DFT results

- Bi3InTe4 (R-3m): r2SCAN+rVV10 calculated density 7.77 g cm⁻³, signed distance to the hull of all other phases (positive above) 32 meV per atom, cohesion energy 2.79 eV per atom, D(EF) 0.55 per eV per atom
- neodymium niobium oxide (NdNbO4) (C2/c): r2SCAN calculated density 6.22 g cm⁻³, signed distance to the hull of all other phases (positive above) -95 meV per atom
- Ti-Pt-Au compound Ti6PtAu (Pm-3): r2SCAN calculated density 8.71 g cm⁻³, signed distance to the hull of all other phases (positive above) 2 meV per atom, cohesion energy 5.19 eV per atom, D(EF) 0.74 per eV per atom
- Cs3Ca2Br7 (I4/mmm): r2SCAN calculated density 3.62 g cm⁻³, signed distance to the hull of all other phases (positive above) 0 meV per atom, cohesion energy 3.52 eV per atom
- magnesium zirconium silicide (MgZr15Si16) (Cm): r2SCAN calculated density 5.41 g cm⁻³, signed distance to the hull of all other phases (positive above) 27 meV per atom, cohesion energy 5.96 eV per atom, D(EF) 0.31 per eV per atom
- Nb-Ir compound NbIr2 (I41/amd): r2SCAN calculated density 17.34 g cm⁻³, signed distance to the hull of all other phases (positive above) 14 meV per atom, cohesion energy 7.53 eV per atom, D(EF) 0.53 per eV per atom
- Hf12Sn3OsO32 (C2): r2SCAN calculated density 9.14 g cm⁻³, signed distance to the hull of all other phases (positive above) 54 meV per atom, cohesion energy 7.07 eV per atom
- Ti5CN4 (R-3m): r2SCAN calculated density 5.32 g cm⁻³, signed distance to the hull of all other phases (positive above) 11 meV per atom, cohesion energy 6.78 eV per atom, D(EF) 0.39 per eV per atom
- Gd4Ni3C5 (C2/m): r2SCAN calculated density 7.99 g cm⁻³, signed distance to the hull of all other phases (positive above) 30 meV per atom, cohesion energy 6.04 eV per atom, D(EF) 0.40 per eV per atom
- In4Se3S2 (C2/m): HSEsol calculated density 5.84 g cm⁻³, signed distance to the hull of all other phases (positive above) 85 meV per atom
- barium strontium rhodium oxide (Ba8Sr23RhO32) (Pmmm): PBE0 calculated density 5.37 g cm⁻³, signed distance to the hull of all other phases (positive above) 79 meV per atom
- InGeTe (R-3m): r2SCAN+rVV10 calculated density 5.59 g cm⁻³, signed distance to the hull of all other phases (positive above) 38 meV per atom, cohesion energy 3.31 eV per atom, D(EF) 0.01 per eV per atom
- SrIn2 (P63/mmc): r2SCAN+rVV10 calculated density 6.02 g cm⁻³, signed distance to the hull of all other phases (positive above) -102 meV per atom, cohesion energy 3.04 eV per atom, D(EF) 0.10 per eV per atom
- BiIn3S2 (I4/mmm): r2SCAN+rVV10 calculated density 6.77 g cm⁻³, signed distance to the hull of all other phases (positive above) 110 meV per atom, cohesion energy 3.15 eV per atom, D(EF) 0.31 per eV per atom
- Sc-Co-Zn compound Sc4CoZn3 (P4/mmm): revTPSS calculated density 5.22 g cm⁻³, D(EF) 0.71 per eV per atom
- cesium gold tin sulfide (CsAuSnS3) (P4/mcc): r2SCAN+rVV10 calculated density 5.10 g cm⁻³, signed distance to the hull of all other phases (positive above) 23 meV per atom, cohesion energy 3.59 eV per atom
- Cu2ZnGeSeS3 (Cm): r2SCAN+rVV10 calculated density 4.80 g cm⁻³, signed distance to the hull of all other phases (positive above) 10 meV per atom, cohesion energy 3.76 eV per atom
- Tb-Ni-Al compound Tb3Ni6Al2 (Im-3m): r2SCAN calculated density 8.38 g cm⁻³, signed distance to the hull of all other phases (positive above) -15 meV per atom, D(EF) 0.59 per eV per atom
- strontium calcium cadmium oxide (SrCa2CdO4) (Cmmm): r2SCAN+rVV10 calculated density 5.02 g cm⁻³, signed distance to the hull of all other phases (positive above) 33 meV per atom, cohesion energy 5.09 eV per atom
- cadmium beryllium telluride (Cd4BeTe5) (R3m): r2SCAN+rVV10 calculated density 5.66 g cm⁻³, signed distance to the hull of all other phases (positive above) 57 meV per atom, cohesion energy 2.62 eV per atom
- MnP-type PdSn: r2SCAN calculated density 9.60 g cm⁻³, signed distance to the hull of all other phases (positive above) -45 meV per atom, cohesion energy 4.19 eV per atom, D(EF) 0.25 per eV per atom
- Mn16TiSi15O48 (P1): PBE0 calculated density 3.77 g cm⁻³, signed distance to the hull of all other phases (positive above) 10 meV per atom
- C4H10ONBr (P21/c): r2SCAN+rVV10 calculated density 1.83 g cm⁻³, signed distance to the hull of all other phases (positive above) 153 meV per atom, cohesion energy 4.05 eV per atom
- zirconium phosphide (ZrP2) (Pnma): r2SCAN calculated density 5.03 g cm⁻³, cohesion energy 5.24 eV per atom, D(EF) 0.13 per eV per atom [observed: density = 5.098 g/cm³ (X-ray)]